Computed values

Calculations on Si2H6* → 2 SiH3* over Si-terminated NbSi2(10-12) bearing 3.9 N(CH3)2 per nm² (1.53 nm² surface supercell) with rev-vdW-DF2 (remark: this method missed its lab check on clean surfaces' barriers; the layer rearranges into a higher form than its reference, and a lower one may exist; an earlier saddle may be higher; the clean surface's value is doubtful) yield a difference in gas-referenced transition-state energy between the covered and clean surfaces (covered − clean) of 0.57 eV.
With optB88-vdW//rev-vdW-DF2, we obtain for the reaction Co(CO)4* → Co(CO)3* + CO* on Co/Si-terminated CoSi(100) precovered with 5.1 CH3 per nm² (1.17 nm² surface supercell) (remark: the same calculation in rev-vdW-DF2 missed its lab check on clean surfaces' barriers; the barrier may be too low, as DFT didn't follow the whole path; no saddle was found on the path; the clean surface's value is doubtful) an E_top − E_top(clean surface) for the proposed reaction path, both vs. gas phase of 0.42 eV.
Calculations on a Ga atom (bonded to 4 O at 1.83 to 1.85 Å) in a-GaZnO (Ga:Zn = 1:2) (sample 7, generated by quenching, no defect introduced) with r²SCAN with semicore states (remark: such values missed their lab check; a learned potential made the glass) yield a ⁷¹Ga NMR quadrupolar coupling parameter C_Q of 5.2 MHz.
Calculations on an O atom (bonded to 1 In and 3 Zn; 3.76 Å from the defect) at an O vacancy (charge 0; the missing O was bonded to 1 In and 3 Zn; nearest metals Zn at 1.7 Å, Zn at 1.9 Å, Zn at 2.0 Å, In at 2.6 Å and Zn at 3.1 Å) in a-InZnO (In:Zn = 1:5) with HSE06 on r²SCAN geometries (remark: such values missed their lab check; a learned potential made the glass; it may ionize in a larger cell) yield an electric quadrupole coupling constant C_Q of the O-17 nucleus of -1.18 MHz.